Simulation summary

Y3Sb5O12 (I-43m) was studied in r²SCAN, where its ΔE(VB1–VB2) equals 0.00 eV.
PbCaNa2O4 (P2/m) was studied in r²SCAN, where its ΔE(VB1–VB2) equals 0.00 eV.
CaPbZn2F8 (I-4) was studied in r²SCAN, where its ΔE(VB1–VB2) equals 1.08 eV.
OsK2O2Br4 (I4/mmm) was studied in r2SCAN+rVV10, where its ΔE(VB1–VB2) equals 0.88 eV.